DFT results

compound	case	method	remark	result
cubic yttrium oxide	Cl-for-O substitution, energetically preferred configuration in each charge state	HSE06	the supercell may bias an open shell's anisotropy; not checked against measurements	slope of the formation energy with tensile biaxial strain in the (001) plane (charge -1, Fermi level at the valence band top, minimum over orientations) -181 meV/%; slope of the formation energy with tensile biaxial strain in the (001) plane (charge -1, Fermi level at the valence band top, maximum over orientations) -122 meV/%; slope of the formation energy with tensile strain under uniaxial stress along [110] (charge -1, Fermi level at the valence band top, minimum over orientations) -123 meV/%; slope of the formation energy with tensile strain under uniaxial stress along [110] (charge -1, Fermi level at the valence band top, maximum over orientations) -22 meV/%
the reaction Ir(PF3)4* → Ir(PF3)3* + PF3* on Si-terminated IrSi(011) (axes b < a < c)	-	r2SCAN+rVV10//rev-vdW-DF2	the same calculation in rev-vdW-DF2 missed its lab check	activation barrier from the adsorbed reactant 0.12 eV
a-In–Ga–Zn–O with cation ratio In:Ga:Zn = 1:1:4	H atom (neighbours Ga at 1.69 Å (which has 3 O), Zn at 1.75 Å (3 O); nearest O at 2.77 and 2.88 Å) at an O vacancy holding two H (charge +2; as one H on metal and a hydroxyl; the missing O was bonded to 1 Ga and 2 Zn; nearest metals Ga at 1.8 Å, Zn at 1.9 Å, Zn at 2.9 Å, Ga at 3.3 Å and Zn at 3.4 Å)	HSE06 on r2SCAN geometries	such values missed their lab check, which had only other elements; a learned potential made the glass	quadrupole coupling C_Q of ²H 0.062 MHz; field-gradient asymmetry η 0.38
gaseous NCO	name: the neutral radical of the isocyanato ligand	PBE0-D3(BJ)//ωB97X-D3(BJ)	not checked against measurements	vertical ionization energy 12.02 eV; vertical electron affinity 3.29 eV; anion vertical detachment energy 3.57 eV
am-InGaZnO$_{4}$	O atom (bonded to 2 Ga and 1 Zn; 2.94 Å from the defect) at an O vacancy (charge 0; the missing O was bonded to 2 In and 1 Ga; nearest metals In at 1.9 Å, In at 1.9 Å, Ga at 3.0 Å, In at 3.1 Å and Ga at 3.5 Å)	HSE06 on r2SCAN geometries	such values missed their lab check; a learned potential made the glass; the sign means little, as η is near 1	quadrupole coupling C_Q of ¹⁷O -3.05 MHz
Si(100)-p(2×2) (clean, buckled dimers)	band of the Mo-O stretch of O bonded to Mo (one mode per cell) at the reacting site after the step MoO2Cl2 → MoO2Cl* + Cl*, lateral cell size 1.2 nm²	r2SCAN+rVV10	not checked against measurements; this method's intensities are noisy on Si and Ge, and weak ones by twofold or more; the product may have lower forms	infrared intensity (per cell, field normal to the surface) 77 km/mol
one CH4 molecule on free-standing graphene with a six-atom hole (one ring) whose 6 rim atoms each carry one H	-	RPBE-D3(0) on r2SCAN+rVV10 geometries	r2SCAN+rVV10 missed its lab check on the few such cases measured; partly strain, at r2SCAN+rVV10's lattice constant	energy relative to the free gas (at the transition state for passing through) 2.57 eV; barrier to pass through the sheet from its physisorption well 2.76 eV
amorphous SiO2 with 4.1 OH per nm²	reaction O-H* + MoO2Cl2 → O-MoO2Cl* + HCl at a full inhibitor layer of butyl(dimethylamino)dimethylsilane (bound by SiMe2(nBu)(NMe2) + H* → SiC6H15* + C2H7N; 2.1 per nm²), less one molecule per cell,, 1.45 nm² cell	rev-vdW-DF2//r2SCAN+rVV10	not checked against measurements; one patch of a glass that a learned potential made; the slab has a lower form	transition-state energy (relative to the separated reactants) 0.19 eV; activation barrier (from the adsorbed state) 0.72 eV; reaction energy (from the separated reactants to the adsorbed products) -0.31 eV; reaction energy (from the separated reactants to the separated products) 0.03 eV